Computed values

According to PBE, Ta3VO8 in P2/m (-2% biaxial strain in the (001) plane) has a volume of 11.5 Å³ per atom.